1. clean (111) surface of copper, surface Cu atom (bonded to 9 Cu, and to Cl of the adsorbate; level with the adsorbate-free surface's top heavy atom; one of 4 alike) beside reacted Si(nPr)Cl3 (split into C3H7Cl2Si (on Cu) and Cl (on Cu)), areal coverage of 1.14 per square nanometer: PBEsol ΔSCF on r²SCAN+rVV10 geometries (remark: its lab check passed, but had no case like this; other products may be lower) core-level Cu 2p3/2 binding energy (from the Fermi level, calibrated to one measured line) 932.58 eV, core-level Cu 2p3/2 binding-energy shift (relative to the substrate's own line) -0.23 eV